DFT results

When InAgSTe (I2₁2₁2₁) is calculated with PBEsol (remark: without LO-TO splitting), the maximum zone-center phonon frequency (no LO-TO splitting) is 281 cm⁻¹.
When CaAuN (P42/mmc) is calculated with PBEsol, the stiffness matrix element C44 is 28.14 GPa, the Poisson's ratio (Hill) is 0.306, the longitudinal wave velocity of the polycrystalline aggregate is 4.391 km/s, the polycrystalline transverse sound velocity is 2.320 km/s and the θD from elastic constants is 299.8 K.
We ran PET-OMat-S+D3(BJ) (machine-learned potential) on chalcopyrite GaCuSe₂ (+1.5% biaxial strain in the (110) plane) and found that its strain energy per atom is 3.752 meV atom⁻¹ and its mean in-plane stress σ∥ (positive = tensile) is 1.820 GPa.
When KNaHgTe2 (I-4m2) is calculated with HSE12, the calculated min. direct gap is 1.120 eV.